Crystal; Theory; Remark; k_ex per path, adatom ↔ surface atom (T = 25 °C) [s⁻¹]; k_ex per path, adatom ↔ surface atom (T = 100 °C) [s⁻¹]; k_ex per path, adatom ↔ surface atom (T = 250 °C) [s⁻¹]; k_ex per path, adatom ↔ surface atom (T = 400 °C) [s⁻¹]
individual Pt atom on the (100) surface of Cu; transition-state theory on PBEsol with r²SCAN+rVV10's prefactor; "the same calculation in r2SCAN+rVV10 missed its lab check on barriers; the prefactor is assumed, and may be tenfold off"; 0.083; 43; 53000; 2.7e+06